Computed values

crystal	symmetry	method	result
Hg3MoF6	C2/m	r2SCAN+U+rVV10	total DOS at the Fermi energy calculated with SOC 0.08 per eV per atom
Te	R-3m	r2SCAN+rVV10	⟨q_Bader⟩(Te) 0.00 e
CuAlSeS	I212121	r2SCAN	electron effective mass m* 0.25 m0
ZnUO4	Cmmm	r2SCAN	number of 2p electrons per oxygen atom in filled states 4.7; band center ε_2p − E_VBM of occupied O states -2.46 eV
Li4Mn3FeO8	R-3m	r2SCAN+U	site-resolved magnetic moment (Mn) 3.38 μB; site-resolved magnetic moment (Fe) -3.93 μB
Na3Rh3TiS8	R-3m	r2SCAN	EFG tensor eigenvalue Vzz for Ti 0.83 ×10²¹ V/m²; EFG asymmetry (Ti) 0.00; Ti quadrupolar coupling constant CQ (absolute value) 4.93 MHz; highest Ti NQR frequency 1.06 MHz
BaAgBiCl6	P-31c	r2SCAN+rVV10	mean atomic volume 29.5 A^3/atom
C2H8AsNO3	P21	r2SCAN+rVV10	calculated Eg 4.41 eV
Rb3GeCl7	P4/mbm	r2SCAN+rVV10	E above hull 46 meV atom⁻¹; E_coh 3.20 eV/atom; theoretical density 3.04 g/cm3
ZrSb	P6_3/mmc	r2SCAN+rVV10	electronic density of states at the Fermi level N(EF) 0.65 per eV per atom
Nb3Rh2Ir3	Pmmm	r2SCAN	electronic density of states at the Fermi level N(EF) 0.76 per eV per atom
CuMgCl3	P21/m	r2SCAN+rVV10	electron effective mass m* 0.37 m0
CuGaICl3	P1	r2SCAN+rVV10	E above hull 12 meV atom⁻¹; E_coh 3.06 eV/atom; theoretical density 3.73 g/cm3; formation energy with SOC -0.963 eV/atom
Cs5Nb2S4Br9	Immm	r2SCAN+rVV10	hydrostatic pressure coefficient of the energy gap -86.0 meV/GPa; calculated change in band gap per unit volumetric strain 1.36 eV; calculated change in the smallest direct energy gap per unit volumetric strain 1.36 eV; bulk modulus (K) 15.8 GPa
Cu2FeSn3S8	R-3m	HSE06	calculated Eg 1.13 eV
Ba4Ag2O	P21/m	r2SCAN	Ba–O nearest-neighbor distance 2.48 Å; Ba–Ag nearest-neighbor distance 3.40 Å
InAl2F9	P321	r2SCAN + spin-orbit coupling	valence-band spin splitting Δv 21 meV; spin-splitting parameter α of the valence band 0.15 eV Å; spin splitting ΔCB 0.00 meV
Tl2BaIrO6	Pmn21	r2SCAN	ΔHf -1.27 eV/atom
BaAgGa3	I4mm	r2SCAN	ΔHf -0.40 eV/atom
CsAgRuCl6	C2	r2SCAN+rVV10	effective mass of electrons at an angle of 20° to [101] 10 m0; effective mass of electrons at an angle of 15° to [10−1] 34 m0
BaCoGa6	P4/mmm	r2SCAN	average QTAIM atomic volume of Ba 25.0 Å³; average QTAIM atomic volume of Co 15.2 Å³; average QTAIM atomic volume of Ga 19.2 Å³
Cs2B12Cl12	R-3	r2SCAN	hydrostatic pressure coefficient of the energy gap 106 meV/GPa; calculated change in band gap per unit volumetric strain -0.69 eV; calculated change in the smallest direct energy gap per unit volumetric strain -0.69 eV; bulk modulus (K) 6.5 GPa
Na4Y3UTe8	R-3m	r2SCAN+rVV10	electron mass m* in the basal (ab) plane 0.44 m0; effective mass of electrons along the crystallographic c axis 0.67 m0
Mg6CuGa	I4/mmm	r2SCAN	ε2 at 0.5 eV excluding the intraband (Drude) term 105; ε2 at 0.75 eV excluding the intraband (Drude) term 79; ε2 at 1 eV excluding the intraband (Drude) term 53; ε2 at 1.25 eV excluding the intraband (Drude) term 36; ε2 at 1.5 eV excluding the intraband (Drude) term 39; ε2 at 2 eV excluding the intraband (Drude) term 14